When single Sr atom on unsupported 1H-phase MoSe2 monolayer with a pore left by removing one Mo and its full shell of six Se (where it lands) is calculated with r²SCAN+rVV10, the Bader charge of Sr is 1.50 e, the Hirshfeld moment of Sr is 0.00 μB, the net spin moment is 0.0 μB, the shortest Sr-Se distance is 3.19 Å and the shortest Sr-Mo distance is 3.71 Å.

When Sr interstitial in a-Ta2O5 (charge +2, mean over cells' lowest sites) is calculated with r²SCAN (remark: a learned potential made the glass), the Bader charge of Sr is 1.69 e and the net spin moment is 0.0 μB.